Calculated properties

DySBr [Pmmn], sheet, 1 layer by r2SCAN+D3(BJ) -> net magnetization 1.67 μB per atom
SrCuAs [P63/mmc, #194], (11-20)-oriented surface, slab thickness = 6.3 Å by DFT-PBEsol -> ionization energy 3.78 eV
La5P4Sb [C2/m, #12], V(La)⁰ (next to 5 P and 1 Sb), simulation box of 30 atoms by DFT-r2SCAN -> mean outward relaxation of the nearest neighbours around the defect 0.103 Å, largest atomic shift in the host crystal 0.291 Å
Hf2CoNi6, (001) slab, ~12 Å thick, indexed on the ordered crystal's axes, outermost Ni replaced by Pd by DFT-HSE06 (remark: doubtful) -> electron work function 4.64 eV